{"compound": "Ta₃Nb₇ intermetallic", "space_group": "C2/m", "system": "(201̄) surface plane", "method": "r2SCAN", "specific surface energy [J m-2]": 2.32}
{"compound": "Ca₃Bi₄ intermetallic", "space_group": "Fdd2", "system": "(110) surface plane", "method": "r2SCAN", "specific surface energy [J m-2]": 0.51}
{"compound": "Ca₂AlPN₄", "space_group": "P2₁/m", "system": "(101̄) surface plane", "method": "r2SCAN", "specific surface energy [J m-2]": 1.18}
{"compound": "Nd₃NSe₃", "space_group": "Pnma", "system": "(001) surface plane", "method": "r2SCAN", "specific surface energy [J m-2]": 0.43}
{"compound": "Ru₃Si₇ (ruthenium silicide)", "space_group": "Im3̄m", "system": "(111) surface plane", "method": "PBEsol", "specific surface energy [J m-2]": 1.51}
{"compound": "K₂Zn₆O₇ (potassium zinc oxide)", "space_group": "P4₂/mnm", "system": "(110) surface plane", "method": "r2SCAN", "specific surface energy [J m-2]": 0.83}
{"compound": "Mn₂Ga₃ intermetallic", "space_group": "P4/m", "system": "(100) surface plane", "method": "r2SCAN", "specific surface energy [J m-2]": 1.13}
{"compound": "Cs2(O2)Br", "space_group": "C2/m", "system": "(201) surface", "method": "r2SCAN+rVV10", "remark": "perhaps lowered by a distortion", "specific surface energy [J m-2]": 0.24}
{"compound": "Lu₂Se (lutetium selenide)", "space_group": "P6₃/mmc", "system": "(101̄1) surface plane", "method": "r2SCAN+rVV10", "specific surface energy [J m-2]": 1.17}
{"compound": "KLaTe₂ (potassium lanthanum telluride)", "space_group": "R3̄m", "system": "(101̄7) surface plane", "method": "r2SCAN+rVV10", "specific surface energy [J m-2]": 0.44}
{"compound": "Ti₄Mn₃Pt intermetallic", "space_group": "Pmmm", "system": "(112) surface plane", "method": "r2SCAN", "specific surface energy [J m-2]": 1.94}
{"compound": "A15 Zr3Au", "space_group": "Pm-3n", "system": "(310) surface", "method": "r2SCAN", "specific surface energy [J m-2]": 1.94}
{"compound": "PrYCo₄ intermetallic", "space_group": "F4̄3m", "system": "(331) surface plane", "method": "r2SCAN", "specific surface energy [J m-2]": 1.25}
{"compound": "Nb₂NiSi₂ (niobium nickel silicide)", "space_group": "C2/m", "system": "(112) surface plane, treated as non-magnetic", "method": "r2SCAN", "specific surface energy [J m-2]": 2.34}
{"compound": "anti-K2NiF4-type Ca₄P₂O", "system": "(103) surface plane", "method": "r2SCAN+rVV10", "specific surface energy [J m-2]": 1.07}
{"compound": "Bi₈S₃ (bismuth sulfide)", "space_group": "R3̄m", "system": "(011̄5) surface plane", "method": "r2SCAN+D4", "specific surface energy [J m-2]": 0.44}
{"compound": "SmPdZn intermetallic", "space_group": "P6̄2m", "system": "(112̄1) surface plane", "method": "r2SCAN", "specific surface energy [J m-2]": 1.12}
{"compound": "LiGeSbTe₃", "space_group": "P3m1", "system": "(101̄2) surface plane", "method": "r2SCAN", "specific surface energy [J m-2]": 0.20}
{"compound": "MgAg₅Al₂ intermetallic", "space_group": "Immm", "system": "(110) surface plane", "method": "r2SCAN", "specific surface energy [J m-2]": 0.81}
{"compound": "CuZn2AlSe4", "space_group": "I-42m", "system": "(102) surface", "method": "r2SCAN+rVV10", "specific surface energy [J m-2]": 0.62}
{"compound": "Cu2HgSiSe3S", "space_group": "Cm", "system": "(110) surface", "method": "r2SCAN+rVV10", "specific surface energy [J m-2]": 0.53}
{"compound": "ThMg intermetallic", "space_group": "P4/nmm", "system": "(102) surface plane", "method": "r2SCAN", "specific surface energy [J m-2]": 0.97}
{"compound": "LiZn₃Ga intermetallic", "space_group": "Cmcm", "system": "(011) surface plane", "method": "r2SCAN", "specific surface energy [J m-2]": 0.65}
{"compound": "double perovskite LiSr₂ReO₆", "space_group": "I4/m", "system": "(101) surface plane", "method": "r2SCAN+rVV10", "remark": "may be polar", "specific surface energy [J m-2]": 1.14}
{"compound": "Nb2Si", "space_group": "I4/mcm", "system": "(112) surface", "method": "r2SCAN", "specific surface energy [J m-2]": 2.44}
{"compound": "SbTe₅", "space_group": "P2/m", "system": "(001) surface plane", "method": "r2SCAN+rVV10", "specific surface energy [J m-2]": 0.36}
{"compound": "Ca₃Zr₂O₇ (calcium zirconium oxide)", "space_group": "I4/mmm", "system": "(101) surface plane", "method": "r2SCAN", "remark": "perhaps lowered by a distortion", "specific surface energy [J m-2]": 0.66}
{"compound": "AgMg₂InS₄ (silver magnesium indium sulfide)", "space_group": "Pmn2₁", "system": "(120) surface plane", "method": "r2SCAN+rVV10", "specific surface energy [J m-2]": 0.64}
{"compound": "NiAs-type MnSb", "space_group": "P6₃/mmc", "system": "(112̄3) surface plane", "method": "r2SCAN", "specific surface energy [J m-2]": 0.79}
{"compound": "Zn₂Sn₂AsP₃", "space_group": "C2", "system": "(101) surface plane", "method": "r2SCAN", "specific surface energy [J m-2]": 0.83}
{"compound": "Sn4S5", "space_group": "I4/m", "system": "(110) surface", "method": "r2SCAN+rVV10", "specific surface energy [J m-2]": 0.23}
{"compound": "NbMo6", "space_group": "R-3m", "system": "(11-20) surface", "method": "r2SCAN", "specific surface energy [J m-2]": 2.96}